DFT results

InGaTe2, free-standing 2D crystal
functional: HSE06
remark: doubtful
IP: 5.80 eV

SnGeSeTe, free-standing 2D crystal, uniaxial strain of -1.6% parallel to the shortest primitive vector
functional: HSE06@PBE
remark: doubtful
IP: 4.03 eV

gallium monotelluride, free-standing 2D crystal
functional: PBE
IP: 5.25 eV

stannous telluride, free-standing 2D crystal, uniaxial strain ε_yy = +1.5%, y in-plane and ⊥ shortest lattice vector
functional: RPBE
remark: doubtful: the k-points may have missed a band edge, or a crossing of bands
IP: 3.78 eV